Computed values

Compound & Space group & Case & Functional & Bader charge of Cd (in the lowest state) [e] & Magnetic moment of Cd (in the lowest state) [μB] & Relaxation volume (in the lowest state) [Å³] & Shortest Cd-Ta distance (in the lowest state) [Å] & Shortest Cd-C distance (in the lowest state) [Å] \\
\hline
tantalum hemicarbide & P-3m1 & cadmium hopping between interstitial positions & r2SCAN & -0.62 & 0 & 20.4 & 2.46 & 2.59 \\